| Compound | Case | Method | q_IAO(Mo) [e] | Summed intrinsic-atomic-orbital charge over the catecholate ligand [e] | Mean IAO charge of the aqua ligands [e] | IAO group charge averaged over the hydroxide ligands [e] | max q_IAO(H) [e] | Mo spin population |
|---|---|---|---|---|---|---|---|---|
| uncharged aqueous species [Mo(C6H4O2)(OH)2(H2O)2] | distorted octahedral, triplet, ligand bound by 2 phenolic O; ligand, in any protonation state: catecholate | ωB97M-V/SMD//B3LYP-D4 with no outer waters | 1.68 | -1.12 | 0.16 | -0.44 | 0.444 | 1.87 |